Within WC, L12 Fe3Pt (Pm-3m) ((001)-plane biaxial strain: +2.4%, cell clamped out of plane) is found to have a net spin moment of 2.16 μB/atom. Experiment gives unstrained Fe3Pt (Cu3Au type, Pm-3m) a saturation moment per atom of 2.24 μB (0 K, ordered state).